| Crystal | Symmetry | Method | Volume [Å³ per atom] |
|---|---|---|---|
| Mg2Os3Si | P6_3/mmc | r²SCAN | 15 |
| Ce2ZrO6 | Ccce | r²SCAN | 13 |
| LiPtRhO4 | Imma | r²SCAN | 11 |
| CsLa7Ge3Te5 | P2_1/m | r²SCAN | 36 |